Computed values

Formula & Space group & Theory & Result & measured \\
\hline
rock salt rubidium fluoride & - & PBEsol+D3(BJ) & static ε_r 6.2 & static permittivity = 6.5 (NaCl structure, 300 K) \\
TiSn₃SSe₇ & P3m1 & rVV10 & E_f -0.49 eV atom⁻¹ & - \\